Computed values

crystal, symmetry, functional, volume [Å³ per atom]
KB₆, No. 221, RPBE, 11.0
Au₂HfAl, No. 225, MS2, 17.4